Simulation summary

Calculations on Pd8Sn3 [C2/m] with PBEsol yield a wavenumber of the lowest-lying optical phonon at the Brillouin zone centre (negative if imaginary) of 49.30 1/cm.
Calculations on Ti3S5 [C2/c, No. 15] with r2SCAN yield a ρ of 3.467 g/cm³, a mean nearest-neighbor separation of 2.389 Å, an a of 11.74 Å, a lattice parameter b of 5.954 Å, a c-axis lattice parameter of 9.005 Å and an angle β between the conventional lattice vectors a and c of 112.3 °.
Calculations on Rb4AuI2Cl [P-1] with HSE06 yield a computed direct gap Eg,dir of 3.746 eV.
Calculations on In4B2As5Sb [P3m1, No. 156] with r2SCAN yield a second-order elastic constant C44 of 25.43 GPa, a Voigt-Reuss-Hill Poisson ratio ν_VRH of 0.318, an empirical Vickers hardness estimate of 3.929 GPa, a polycrystalline longitudinal sound velocity of 4.202 km s⁻¹, a vt (polycrystal) of 2.172 km s⁻¹ and a Debye temperature derived from elastic moduli of 249.2 K.
Calculations on NbScBa2O6 [Amm2, No. 38] with PBEsol yield a maximum first-shell Ba–neighbour separation r_max of 3.059 Å.
Calculations on Al6SbAs5 [R3, No. 146] with HSE06 yield a Debye temperature derived from elastic moduli of 377.2 K.
With HSE06+D3(BJ), we obtain for TiSb4 [Ibam, No. 72] (fixed TiBi4 cell) a N(E) within ~0.4 eV of EF of 0.448 states/eV per atom.
Calculations on Cd3SnSeTe3 [R3m, No. 160] with PBEsol (remark: doubtful: the gap is so narrow that the bands may be inverted) yield a mh* (harmonic average over directions) of 1.251 m0.